| Formula | System | Functional | Remark | Transition-state Si–S distance (reacting atoms) [angstrom] | Transition-state Si–N distance (reacting atoms) [angstrom] | Transition-state N–Cu distance (reacting atoms) [angstrom] |
|---|---|---|---|---|---|---|
| Cu(111) (clean surface) | reaction [C4H9S]* + SiH3(NSi2H6) → NSi2H6* + [C4H9S]SiH3 at a full inhibitor layer of butanethiol (bound by BuSH → C4H9S* + ½ H2; 6.1 per nm²), less one molecule per cell,, 1.48 nm² cell | r2SCAN+rVV10 | an unconfirmed saddle; other bonds change too | 2.19 | 3.01 | 2.07 |